[one-shot HSE06 on r2SCAN+rVV10 orbitals and geometries] a free-standing (101) film of 16 cation layers cut from polar orthorhombic (Pca21) Hf0.5Zr0.5O2, polar axis c, Hf and Zr in alternate planes, bare (remark: not checked against measurements; it may have no barrier to the lower form; only metastable; the k-mesh can miss a band edge): electron affinity (from the bulk band edge, polarization's positive face) = -0.60 eV, electron affinity (from the bulk band edge, polarization's negative face) = 3.40 eV
[one-shot HSE06 on r2SCAN+rVV10 orbitals and geometries] free-standing ZrO2 slab (parent phase: non-polar orthorhombic Pbcn, orientation: (100), cation layers: 6), indices in the a, b, c = 5.0, 5.6, 5.2 Å setting, adsorbate-free (remark: not checked against measurements; the Pbcn crystal isn't quite a minimum; it may have no barrier to the lower form; only metastable; the k-mesh can miss a band edge): electron affinity (from the bulk band edge, mean of both faces) = 2.30 eV
[r2SCAN+rVV10] a free-standing (100) film of 6 cation layers cut from polar orthorhombic (Pca21) HfO2, polar axis c, with 2 NH3 taken up on each face per 25 Å² cell (remark: not checked against measurements; it may have no barrier to the lower form; sensitive to the arrangement of H; only metastable; the k-mesh can miss a band edge): electron affinity (from the bulk band edge, mean of both faces) = -0.72 eV